DFT results

compound & system & functional & remark & result \\
\hline
an extra Ar atom in amorphous Ta2N & in one cell, at the most stable site, with nearby atoms Ta 2.55, N 2.60, Ta 2.64, N 2.65, Ta 2.69, N 2.73, N 2.80, Ta 3.01, Ta 3.05, Ta 3.20 Å away, without zero-point energy & r2SCAN & not checked against measurements; a most stable site has a host atom moved to another place, and a lower one may have been missed; a learned potential made the glass & solution energy at the most stable site (per atom, from Ar gas) 3.92 eV \\
additional O atom in a-Ta50N32O18 & most favorable site in a single supercell, 2.10, 2.12, 2.16 and 2.18 Å from nearby Ta atoms, zero-point energy not included & r2SCAN & not checked against measurements; the glass itself settled at a site, which makes this unsure; a most stable site has a host atom moved to another place, and a lower one may have been missed; a learned potential made the glass & solution energy at the most stable site (per atom, from triplet O2 gas) -4.50 eV \\